First-principles data

CuMnSb$_{2}$ in P$\bar{3}$m1 was studied in r²SCAN + spin-orbit coupling, where its magnetic anisotropy constant equals 0.32 MJ/m³ and its magnetic anisotropy energy equals 0.16 meV per magnetic atom. Within r²SCAN + spin-orbit coupling, Zn$_{3}$Co$_{2}$Y$_{4}$ in P2/m is found to have a magnetic anisotropy constant of 0.093 MJ/m³ and a magnetic anisotropy energy of 0.054 meV per magnetic atom. Ni$_{7}$MnAs$_{2}$ in I4/mmm was studied in r²SCAN + spin-orbit coupling, where its magnetic anisotropy constant equals -0.26 MJ/m³ and its magnetic anisotropy energy equals -0.20 meV per magnetic atom. Within r²SCAN + spin-orbit coupling, Ru$_{6}$Mn$_{5}$Ge in Cmmm is found to have a magnetic anisotropy constant of 0.030 MJ/m³ and a magnetic anisotropy energy of 0.0061 meV per magnetic atom. Within r²SCAN + spin-orbit coupling, Al$_{5}$PtFe$_{4}$ in P4/mmm is found to have a magnetic anisotropy constant of 0.24 MJ/m³ and a magnetic anisotropy energy of 0.047 meV per magnetic atom. Zn$_{2}$Co$_{4}$Mn in Cmmm was studied in r²SCAN + spin-orbit coupling, where its magnetic anisotropy constant equals 0.010 MJ/m³ and its magnetic anisotropy energy equals 0.0011 meV per magnetic atom. In the lab, Co0.25Pd0.75 (alloy, Fm-3m) shows a magnetic anisotropy constant of 0.07 MJ/m³ (perpendicular film anisotropy Ku = MsHk/2, 50 nm sputtered film on MgO seed, nominal composition, approximate). Within r²SCAN + spin-orbit coupling, CoPd3 in I4/mmm is found to have a magnetic anisotropy constant of 1.22 MJ/m³, a magnetic anisotropy energy of 0.44 meV per magnetic atom, a magnetic anisotropy field of 4.7 T, a magnetic hardness parameter of 1.91 and a bound on the energy product of 84 kJ/m³. Mg3MnPd4 in P4/mmm was studied in r²SCAN + spin-orbit coupling, where its magnetic anisotropy constant equals 0.13 MJ/m³ and its magnetic anisotropy energy equals 0.10 meV per magnetic atom. ThCr2Si2-type TlCo2S2 in I4/mmm was studied in r²SCAN + spin-orbit coupling, where its magnetic anisotropy constant equals -0.34 MJ/m³ and its magnetic anisotropy energy equals -0.10 meV per magnetic atom. VNbO$_{4}$ in I4$_{1}$/a was studied in r²SCAN + spin-orbit coupling, where its magnetic anisotropy constant equals -0.032 MJ/m³ and its magnetic anisotropy energy equals -0.012 meV per magnetic atom. Within r²SCAN + spin-orbit coupling, Ni$_{2}$MnLa$_{2}$ in Immm is found to have a magnetic anisotropy constant of 0.38 MJ/m³ and a magnetic anisotropy energy of 0.25 meV per magnetic atom. Nb2MoMn in Pmma was studied in r²SCAN + spin-orbit coupling, where its magnetic anisotropy constant equals 0.52 MJ/m³ and its magnetic anisotropy energy equals 0.21 meV per magnetic atom. Within r²SCAN + spin-orbit coupling, Ni5Pt6Ga in Cmmm is found to have a magnetic anisotropy constant of 1.67 MJ/m³, a magnetic anisotropy energy of 0.33 meV per magnetic atom, a magnetic anisotropy field of 9.4 T, a magnetic hardness parameter of 3.24 and a bound on the energy product of 40 kJ/m³. CrMnS$_{4}$ in P2/m was studied in r²SCAN + spin-orbit coupling, where its magnetic anisotropy constant equals 0.031 MJ/m³ and its magnetic anisotropy energy equals 0.010 meV per magnetic atom. Within r²SCAN + spin-orbit coupling, ZrFe in Pm-3m is found to have a magnetic anisotropy constant of 0.26 MJ/m³ and a magnetic anisotropy energy of 0.053 meV per magnetic atom. ordered MnGa$_{0.25}$Al$_{0.75}$ in Pmmm was studied in r²SCAN + spin-orbit coupling, where its magnetic anisotropy constant equals 0.010 MJ/m³ and its magnetic anisotropy energy equals 0.0018 meV per magnetic atom. Sn$_{4}$ZnMn in I4/mcm was studied in r²SCAN + spin-orbit coupling, where its magnetic anisotropy constant equals 0.71 MJ/m³ and its magnetic anisotropy energy equals 0.59 meV per magnetic atom. VFeCo2 in P4/mmm was studied in r²SCAN + spin-orbit coupling, where its magnetic anisotropy constant equals 0.62 MJ/m³, its magnetic anisotropy energy equals 0.043 meV per magnetic atom, its magnetic anisotropy field equals 2.1 T, its magnetic hardness parameter equals 1.19 and its bound on the energy product equals 108 kJ/m³. AlCo$_{4}$Sc$_{5}$ in P4/mmm was studied in r²SCAN + spin-orbit coupling, where its magnetic anisotropy constant equals -0.0001 MJ/m³ and its magnetic anisotropy energy equals 0.00 meV per magnetic atom. Within r²SCAN + spin-orbit coupling, Pd$_{3}$MnCa$_{2}$Ge$_{4}$ in P$\bar{4}$m2 is found to have a magnetic anisotropy constant of 0.084 MJ/m³ and a magnetic anisotropy energy of 0.099 meV per magnetic atom. Within r²SCAN + spin-orbit coupling, Al$_{5}$Co$_{4}$V in P4/mmm is found to have a magnetic anisotropy constant of 0.21 MJ/m³ and a magnetic anisotropy energy of 0.031 meV per magnetic atom. Within r²SCAN + spin-orbit coupling, CoFe$_{3}$W$_{2}$ in P6$_{3}$/mmc is found to have a magnetic anisotropy constant of -7.64 MJ/m³ and a magnetic anisotropy energy of -0.91 meV per magnetic atom. ZnIrFe$_{14}$ in Cmmm was studied in r²SCAN + spin-orbit coupling, where its magnetic anisotropy constant equals 0.21 MJ/m³, its magnetic anisotropy energy equals 0.018 meV per magnetic atom, its magnetic anisotropy field equals 0.23 T, its magnetic hardness parameter equals 0.23 and its bound on the energy product equals 379 kJ/m³. Within r²SCAN + spin-orbit coupling, GaFeY$_{2}$C in P4/mmm is found to have a magnetic anisotropy constant of 0.49 MJ/m³ and a magnetic anisotropy energy of 0.29 meV per magnetic atom.